Computed values

- c-[CCHCHCHCHCH]* → CHCHCHCHCCH* on Mo(111): r2SCAN+rVV10//rev-vdW-DF2 (remark: the same calculation in rev-vdW-DF2 missed its lab check) forward activation barrier from the adsorbed reactant 0.58 eV
- SiC* → C* + Si* on Ru(0001): r2SCAN+rVV10//rev-vdW-DF2 (remark: the same calculation in rev-vdW-DF2 missed its lab check) forward activation barrier from the adsorbed reactant 0.37 eV